Computed values

Compound & Case & Method & Remark & Initial-state In 1s binding-energy shift (relative to its element's mean in the defect-free film) [eV] & Initial-state In 1s binding-energy shift (relative to the same atom without the defect) [eV] \\
\hline
amorphous indium-zinc oxide (1:3 In:Zn) & In atom (with a share of the trapped electrons; neighbours O at 2.16, 2.23, 2.25, 2.37 and 2.56 Å; nearest metal Zn at 2.91 Å; 3.02 Å from the defect) at interstitial H (charge -1; as a hydroxyl; nearest metals In at 2.4 Å, In at 2.5 Å, Zn at 2.6 Å, Zn at 2.8 Å and In at 3.0 Å) & r2SCAN & not checked against measurements; a learned potential made the glass; it may ionize in a larger cell; metals trap two of the electrons, and in HSE06 such forms are almost never as stable as charge +1; without the cell's charged background, about 0.2 eV higher per unit of positive charge; with the core hole its sign may differ & 0.24 & 0.14 \\
amorphous indium-gallium oxide (1:5 In:Ga) & In atom (bonded to 4 O; 2.86 Å from the defect) at an O vacancy (charge +2; the missing O was bonded to 1 In and 2 Ga; nearest metals Ga at 2.2 Å, Ga at 2.4 Å, Ga at 2.8 Å, Ga at 2.8 Å and In at 2.9 Å) & r2SCAN & not checked against measurements; a learned potential made the glass; without the cell's charged background, about 0.2 eV higher per unit of positive charge; with the core hole its sign may differ & 0.66 & 0.45 \\
a-In–Ga–Zn–O with cation ratio In:Ga:Zn = 2:3:1 & In atom (bonded to 6 O; to 5 O without the defect; 2.99 Å from the defect) at interstitial H (charge +1; as a hydroxyl; nearest metals Zn at 2.3 Å, Zn at 2.4 Å, Ga at 2.4 Å, Ga at 2.5 Å and In at 3.0 Å) & r2SCAN & not checked against measurements; a learned potential made the glass; without the cell's charged background, about 0.2 eV higher per unit of positive charge; with the core hole its sign may differ & -0.24 & 0.06 \\
amorphous In-Zn oxide (In:Zn = 1:2) & In atom (bonded to 6 O; to 5 O without the defect; 3.55 Å from the defect) at an O vacancy (charge 0; the missing O was bonded to 5 Zn; nearest metals Zn at 1.7 Å, Zn at 1.8 Å, Zn at 2.0 Å, Zn at 2.1 Å and Zn at 2.5 Å) & r2SCAN & not checked against measurements; a learned potential made the glass; it may ionize in a larger cell; with the core hole its sign may differ & -0.14 & -0.37 \\